DFT results

Y$_{2}$NiPdAs$_{2}$ (Pmc2$_{1}$) | SevenNet-l3i5 (machine-learned potential) (remark: doubtful: the cell and its end members may not have kept one structure) | mixing energy relative to YPdAs and YNiAs in the Pnma structure 18.23 meV/atom